We ran DD-PBE0 on HSE06 geometries on the tantalum–yttrium complex (Ta(Hf)–Y(Zr)) in ordered Hf0.5Zr0.5O2 (Pc) (polar orthorhombic phase, Hf and Zr in alternate (001) planes, charge -1, spin 1/2, about C1 symmetry, nucleus: Ta with 7 O at 1.95 to 2.29 Å, part of the defect and with the most spin) (remark: transition-metal guests' couplings missed their lab check; much of the isotropic part may be the PAW potential's error; the PAW potential made test molecules' isotropic parts too large; the orbital term is left out, and may be large; the isotropic part lacks core polarization) and found that its isotropic hyperfine coupling constant of ¹⁸¹Ta is -520 MHz.

We ran PBEsol on HSE06 geometries on Ta on Ga's site in zinc-blende GaAs (F-43m) (charge 0, spin 1, about Td symmetry, nucleus: Ta with 4 As at 2.52 Å, part of the defect and with the most spin) (remark: transition-metal guests' couplings missed their lab check; much of the isotropic part may be the PAW potential's error; the PAW potential made test molecules' isotropic parts too large; the orbital term is left out, and may be large; the isotropic part lacks core polarization) and found that its isotropic hyperfine coupling constant of ¹⁸¹Ta is -57.5 MHz.